Calculations on a shorted capacitor of tetragonal (P4mm) BaTiO3 (001) between Co-ended CoAl(001) electrodes (16 cation planes thick, ending in TiO2 below and BaO above, CsCl-type CoAl strained to fit the film, abrupt single-domain model, polarized away from the top interface) with RPBE on r2SCAN+rVV10 geometries (remark: not checked against measurements; sensitive to spin; carriers spilled into the film in r2SCAN+rVV10, so barriers and fields reflect a pinned band edge, not the interface) yield an internal electric field along the film normal (positive along the polarization) of -1.9 MV/cm.